{"formula": "CH3* on Al/Ni-terminated NiAl(110) precovered with 3.2 PF3/nm²", "case": "periodic surface cell of 0.94 square nanometres", "xc": "RPBE//rev-vdW-DF2", "remark": "the same calculation in rev-vdW-DF2 missed its lab check on clean surfaces", "adsorption energy E_ads (negative = bound) [eV]": -1.11, "adsorption energy difference from the bare surface (positive if weaker) [eV]": 0.01}
{"formula": "SiH2I2* on Co/Si-terminated CoSi(100) precovered with 3.4 CO/nm²", "case": "periodic surface cell of 1.17 square nanometres", "xc": "RPBE//rev-vdW-DF2", "remark": "the same calculation in rev-vdW-DF2 missed its lab check on clean surfaces; an adsorbed state may be short-lived", "adsorption energy E_ads (negative = bound) [eV]": -1.10}
{"formula": "SiH3(NMe2) adsorbed on AlN(0001), with three F for every four top Al atoms", "case": "coverage 1.00 per nm², intact", "xc": "RPBE-D3//r²SCAN+rVV10", "remark": "not checked against measurements; the slab has an unscreened polarization field; a bond of the surface opens", "adsorption energy (negative if bound) [eV]": -1.89}
{"formula": "O2 adsorbed on the Ir(211) surface precovered with 1.8 × 10^14 CH2CHCH2/cm²", "case": "periodic surface cell of 1.09 square nanometres", "xc": "optB88-vdW//rev-vdW-DF2", "remark": "the same calculation in rev-vdW-DF2 missed its lab check on clean surfaces", "adsorption energy E_ads (negative = bound) [eV]": -2.64}
{"formula": "CO adsorbed on fluorinated monoclinic ZrO2(001), with 7.5 bridging F per nm²", "case": "coverage 0.93 per nm², intact", "xc": "ωB97M-V//r²SCAN+rVV10", "remark": "not checked against measurements", "adsorption energy (negative if bound) [eV]": -0.53}
{"formula": "NH2 adsorbed on fluorinated MgO(111), with 13.1 bridging F per nm²", "case": "coverage 1.09 per nm², intact", "xc": "HSE06-D3//r²SCAN+rVV10", "remark": "not checked against measurements", "adsorption energy (negative if bound) [eV]": -0.14}
{"formula": "SiH3(NMe2) adsorbed on Si(111), with one F on each top Si atom", "case": "intact molecule, surface coverage 0.87 nm^-2", "xc": "rev-vdW-DF2//r²SCAN+rVV10", "remark": "not checked against measurements; an idealized termination", "adsorption energy (negative if bound) [eV]": -0.37}
{"formula": "Cu(acac)2 adsorbed on Al-terminated θ-CuAl2(001) precovered with 1.6 CH3CH(CH2)CH3 per nm²", "case": "1.83 nm² cell, acac: acetylacetonate", "xc": "RPBE//rev-vdW-DF2", "remark": "the same calculation in rev-vdW-DF2 missed its lab check on clean surfaces; the surface itself rearranges; a bond is so stretched that an adsorbate may be little more than its pieces; the layer rearranges into a lower form than its reference; an adsorbed state may be short-lived; it may split as it lands", "adsorption energy E_ads (negative = bound) [eV]": -2.08}
{"formula": "adsorbed Si2Cl6 on rutile TiO2(110) after chlorination to 2.6 terminal plus 2.6 bridging Cl per nm²", "case": "intact molecule, surface coverage 0.87 nm^-2", "xc": "ωB97M-V//r²SCAN+rVV10", "remark": "not checked against measurements; depends on the slab's thickness", "adsorption energy (negative if bound) [eV]": -0.77}
{"formula": "Ti(NMe2)4 adsorbed on hydroxylated β-Ga2O3(010), with 5.8 terminal OH and 5.8 bridging OH per nm²", "case": "intact molecule, surface coverage 0.73 nm^-2", "xc": "rev-vdW-DF2//r²SCAN+rVV10", "remark": "not checked against measurements; partly dissociated, with a bond stretched by over 18%; at best metastable, as a reacted form is lower in r2SCAN+rVV10", "adsorption energy (negative if bound) [eV]": -0.99}
{"formula": "NH3 adsorbed on the Mo(321) surface precovered with 7.2 × 10^14 Cl atoms/cm²", "case": "periodic surface cell of 1.11 square nanometres", "xc": "optB88-vdW//rev-vdW-DF2", "remark": "the same calculation in rev-vdW-DF2 missed its lab check on clean surfaces", "adsorption energy E_ads (negative = bound) [eV]": -1.20, "adsorption energy difference from the bare surface (positive if weaker) [eV]": -0.01}
{"formula": "W(NtBu)2(NMe2)2 adsorbed on fluorinated wurtzite ZnO(10-10), with 11.9 F per nm²", "case": "intact molecule, surface coverage 0.50 nm^-2", "xc": "ωB97M-V//r²SCAN+rVV10", "remark": "not checked against measurements; the surface is metastable, as it has a lower form; a bond of the surface opens", "adsorption energy (negative if bound) [eV]": -2.41}
{"formula": "Ni(iPr-dad)2 adsorbed on Ni/Si-terminated NiSi(111) precovered with 3.9 CH3 per nm²", "case": "1.54 nm² cell, iPr-dad: 1,4-diisopropyl-1,4-diazabutadiene", "xc": "optB88-vdW//rev-vdW-DF2", "remark": "the same calculation in rev-vdW-DF2 missed its lab check on clean surfaces", "adsorption energy E_ads (negative = bound) [eV]": -1.23}
{"formula": "WOF adsorbed on Si-terminated tetragonal WSi2(112) precovered with 9.6 O per nm²", "case": "1.24 nm² cell", "xc": "r²SCAN+rVV10//rev-vdW-DF2", "remark": "the same calculation in rev-vdW-DF2 missed its lab check on clean surfaces; the surface itself rearranges; the layer rearranges into a higher form than its reference, and a lower one may exist; the layer has a lower arrangement that the search missed; the search may have missed a lower arrangement of the layer; may include a further rebuilding of the surface", "adsorption energy E_ads (negative = bound) [eV]": -6.05}
{"formula": "Pt(CH2CHCH2)2 adsorbed on Si-terminated PtSi(011) (axes b < a < c) precovered with 5.7 I per nm²", "case": "1.58 nm² cell", "xc": "optB88-vdW//rev-vdW-DF2", "remark": "the same calculation in rev-vdW-DF2 missed its lab check on clean surfaces; the surface itself rearranges; the layer rearranges into a higher form than its reference, and a lower one may exist; an adsorbed state may be short-lived", "adsorption energy E_ads (negative = bound) [eV]": -0.72, "adsorption energy difference from the bare surface (positive if weaker) [eV]": 3.22}
{"formula": "Zr(NEtMe)4 adsorbed on bare TiN(111), ending in Ti", "case": "intact molecule, surface coverage 0.68 nm^-2", "xc": "r²SCAN+rVV10", "remark": "this method missed its lab check; the slab's magnetism is unchecked; the slab's magnetism is probably much exaggerated; at best metastable, as a reacted form is lower in r2SCAN+rVV10", "adsorption energy (negative if bound) [eV]": -3.52}